First-principles data

r2SCAN+rVV10 predicts that the reaction N-H* + BCl3 → N-BCl2* + HCl (first ligand exchange) on β-Si3N4(0001) with 6.0 NH2 and 6.0 NH per nm² (1.50 nm² cell) has a B-N bond length of the newly formed bond in the product of 1.38 Å. rev-vdW-DF2 gives the surface reaction CH3C(CH3)O_ads → CH3C(CH2)O_ads + H_ads on single-crystal Ru(0001) (remark: not checked against measurements) a ΔEr (each adsorbed species calculated separately) of -0.62 eV. PBEsol on rescaled r2SCAN geometries (VASP) predicts that one Sb atom replacing one Si atom at the (0001)-plane stacking fault SF(4,1) in silicon carbide (No. 186) (4H structure, stacking in Zhdanov notation toward the Si-polar face, net charge +1, ΔE = E(site) − E(bulk h site on the polar fault's lower-energy side)) (remark: not checked against measurements; uncertain by about 0.005 eV from the potential step across the fault) has an E_site at d = 0.3 Å from the fault center (cation-face side, cubic layer) of 0.116 eV, a relative energy of the site in a cubic-stacked layer 2.2 Å from the fault centre towards the anion-terminated face of 0.047 eV and a relative energy of the site in a cubic-stacked layer 4.7 Å from the fault centre towards the anion-terminated face of 0.021 eV. rev-vdW-DF2 predicts that Zn(iPr-amd)(C2H5) adsorbed on Co(0001) (iPr-amd: N,N'-diisopropylacetamidinate) has a nearest-neighbour Zn_ads–Co_surf distance of 2.54 Å, a nearest-neighbour N_ads–Co_surf distance of 2.03 Å, an intra-adsorbate Zn–C bond length of 2.01 Å, a length of the longest C-C bond within the adsorbed species of 1.53 Å, a length of the longest C-N bond within the adsorbed species of 1.51 Å and an intra-adsorbate Zn–N bond length of 2.10 Å. r2SCAN+rVV10 gives the Al(100) surface carrying 9.4 adsorbed fluorine atoms per nm², with no termination before adsorption (surface unit cell of 1.27 nm²) (remark: a rebuilt layer, which a real surface needn't reach) a broken backbonds per supercell of 21. r2SCAN+rVV10 predicts that HfO2 (Pca2₁) (in-plane lattice fixed to the polar phase's (101) plane at +1% biaxial strain, most stable orientation of this phase) (remark: not checked against measurements) has an energy relative to the polar orthorhombic Pca2_1 film of -0.4 meV per formula unit. PBEsol on HSE06 geometries predicts that a boron-for-silicon substitution next to an oxygen-site vacancy in disilicon dinitride oxide (No. 36) (charge 0, spin 1/2, about C1 symmetry, nucleus: B with 3 N at 1.47 to 1.48 Å, part of the defect, 3.75 Å from the atom with the most spin) has an isotropic component of the boron-11 hyperfine interaction of -0.35 MHz, an A_dip(¹¹B) (A∥ = A_iso + 2A_dip) of 0.72 MHz, a ¹¹B quadrupolar coupling constant CQ of 3.01 MHz and an atomic spin population (Voronoi partitioning) of 0.025 electrons. HSE06 on r2SCAN geometries gives substitutional Y on the Ga site at the (111) intrinsic stacking fault in gallium antimonide (No. 216) (charge state 0) (remark: not checked against measurements) a segregation energy at the site closest to the fault plane (negative = bound) of -0.162 eV. HISS gives a manganese-for-gallium substitution in monoclinic gallium oxide (Ga site type: 6 × O at mean 2.00 Å, spin polarization 3 μB at q = +1 and 4 μB at q = 0) (remark: such values missed their lab check) an E(q = +1, Req of q = 0) − E(q = +1, Req of q = +1) of 1.35 eV, a Huang–Rhys S of the final charge state +1 after a vertical transition at the geometry of charge state 0 of 25, an effective phonon energy ħΩ in charge state +1, along the +1/0 configuration coordinate of 49 meV, an E(q = 0, Req of q = +1) − E(q = 0, Req of q = 0) of 1.47 eV, a Huang–Rhys S of the final charge state 0 after a vertical transition at the geometry of charge state +1 of 31 and an effective phonon energy ħΩ in charge state 0, along the +1/0 configuration coordinate of 43 meV. DFT-PBEsol predicts that Ca5Pb3 (P63/mcm) (r2SCAN structure) has a ballistic conductance per unit area across the (0001) plane of 0.321 ×10¹⁵ S/m², a ballistic conductance per unit area across the (10-10) plane of 0.141 ×10¹⁵ S/m², a ballistic conductance per unit area across the (11-20) plane of 0.140 ×10¹⁵ S/m² and a ballistic conductance per unit area across the (10-11) plane of 0.268 ×10¹⁵ S/m². detailed balance with unit sticking on rev-vdW-DF2 predicts that the SiH2F2–TiSi2(131) adsorption system (Strukturbericht C54 substrate, Si/Ti termination, Miller indices in the a < b < c setting) (remark: this method missed its lab check on binding energies; some starts fell apart, so it may be short-lived) has a log10 of the desorption rate constant in s⁻¹ at 200 °C of 3.8, a log10 of the desorption rate constant in s⁻¹ at 300 °C of 6.0 and a log10 of the desorption rate constant in s⁻¹ at 400 °C of 7.5. DLPNO-CCSD(T)/CBS//B3LYP-D4 plus ωB97M-V/SMD solvation predicts that the aqueous cleavage of the Ge-H bond of GeH(SiH3)F-H (a cluster model of SiGe) by HF (3 further explicit waters, etchant at 1 mol/L, an alternative to the lowest path found, direct path with no adduct) (remark: this method missed its lab check; ωB97M-V's barriers for Ge and SiGe are far above those from measured etch rates) has a Gibbs free energy of activation ΔG‡ at 25 °C for the greatest climb from the reactants or any previously reached minimum of 145.8 kJ mol⁻¹.